DFT results

r²SCAN+rVV10 gives the (2 0 1) surface of Sc₄Se₃S₂ (C2/m, #12) an electron work function of 3.81 eV. DFT-r2SCAN gives the (1 1 1) surface of PbGd₂S₄ (I4̄2d, #122) (remark: perhaps lowered by a distortion) a surface formation energy of 0.59 J m⁻². r²SCAN+rVV10 gives the (010) surface of CsGeH3 (P21/m) a surface formation energy of 0.21 J m⁻². DFT-HSE06 gives ordered PtSe₀.₂S₀.₈ (P4₂/m, #84) a calculated energy gap of 1.65 eV. r²SCAN0 predicts that Sr₃SiO₅ (P4/ncc, #130) (remark: without LO-TO splitting) has a highest Γ-point phonon frequency of 1027 1/cm. DFT-r2SCAN gives Ba₂Sn (Fm3̄m, #225) (temperature: 300) a lattice contribution to the c-axis thermal conductivity at 300 K from Boltzmann transport theory at the r2SCAN level of 2.28 W m-1 K-1. DFT-r2SCAN gives CaMnGe (Pnma) a formation energy per atom of -0.58 eV per atom. Eliashberg theory (on r²SCAN's linear response, with PBEsol's spin-orbit correction) gives Pd3Te2 (Cmcm) a ξ0 (clean limit, r2SCAN + any SOC correction) of 130 nm, a product λ⟨ω²⟩ of EPC constant and mean square phonon frequency in r2SCAN, with any SOC correction of 82 meV² and an electron-phonon-coupling-weighted log-average phonon energy of 8.7 meV. DFT-r2SCAN gives Nb₇VC₈ (Fm3̄m, #225) a shear modulus of 211 GPa and a Young's modulus of 512 GPa. DFT-r2SCAN predicts that LiMg2Al3Te7 (C2) has a volume of 32.0 Å³ per atom. r²SCAN+rVV10 predicts that Sc₂Ge₅Te₉ (P31m, #157) has a magnetization M of 0.00 μB per atom. r²SCAN+rVV10 predicts that Ba₂BiF₂ (I4/mmm, #139) has a minimum principal-axis plasma energy ħω_p,min of 0.04 eV, a second-highest principal plasma energy divided by the highest of 1, an integrated solar absorptance A_sol of an optically flat surface of 52 %, a visible light transmittance of a film 10 nm thick of 97 %, a plasmonic FOM (−Re ε/Im ε) at 633 nm of 0.00 and a R(633 nm) of 57 %. r²SCAN+rVV10 predicts that BeGaAsTe (P3m1, #156) has a D_calc of 5.19 g/cm³, a decomposition energy (negative if stable) of 25 meV per atom and a cohesive energy of 3.55 eV per atom. DFT-r2SCAN gives Li₂BC (R3m, #160) a calculated energy gap of 0.00 eV. r²SCAN+rVV10 predicts that Cs₃In₆Sb₂As₄ (Immm, #71) has a shear modulus of 12 GPa and a Young's modulus of 31 GPa. DFT-r2SCAN gives LaYO₂Te (I4mm, #107) (temperature: 300) a largest principal value of the r2SCAN BTE lattice thermal conductivity tensor at 300 K of 6.70 W m-1 K-1, an average lattice thermal conductivity κL at 300 K without isotope scattering (Boltzmann transport equation, r2SCAN) of 5.28 W m-1 K-1, a relative weight of four-phonon processes in the scattering of heat-conducting phonons at 300 K (r2SCAN Boltzmann transport) of 10.6 %, a phonon mean free path at which the normalized cumulative κL reaches 0.5 (BTE with r2SCAN, T = 300 K) of 9.9 nm, a r2SCAN phonon thermal conductivity in the a direction at 300 K from Boltzmann transport theory of 6.70 W m-1 K-1 and a phonon thermal conductivity along b at 300 K from r²SCAN Boltzmann transport calculations of 6.70 W m-1 K-1. DFT-r2SCAN predicts that Sr4Bi3PaO12 (P-1) has a volume of 15.8 Å³ per atom. DFT-PBEsol gives the (101̄1) surface of TiMo₂C₂ (P3̄m1, #164) an electron work function of 3.93 eV. r²SCAN+rVV10 gives AgBS₂ (R3c, #161) a shear modulus of 7 GPa and a Young's modulus of 18 GPa. DFT-HSE06 predicts that Ca₂AlSiAs (P6₃mc, #186) (non-spin-polarized) has a formation energy per atom of -0.73 eV per atom. DFT-HSE06 gives KBaBiUO₇ (Ama2, #40) a calculated energy gap of 2.84 eV. DFT-r2SCAN gives ZnWN2 (P63/mmc) a formation energy per atom of -0.41 eV per atom. DFT-r2SCAN gives Li₂Mg₁₂ScAlO₁₆ (Pmmm, #47) a r2SCAN-calculated ε_inf of 3.10. DFT-PBEsol predicts that Ca3AlO (Pm-3m) has a volume of 21.9 Å³ per atom.